Simulation summary

We ran r²SCAN+rVV10 on the (010) surface of Lu2Si2O7 [P21/c] (10.6 Å film) and found that its ionization potential is 7.02 eV. We ran mTASK on YInSe3 [R3m] and found that its hole effective mass (harmonic mean over directions) is 1.024 m_0. When an atomically thin sheet of InGa2TeSe2 [Cm] (1 layer) is calculated with r²SCAN+D3(BJ), the calculated smallest valence-to-conduction band gap at the same k-point is 1.649 eV. We ran HSE on an iridium atom occupying a gold lattice site in Nb3Au2 [I4/mmm] (25% Ir) and found that its electronic density of states near the Fermi level (within about 0.4 eV) is 0.554 states/eV per atom.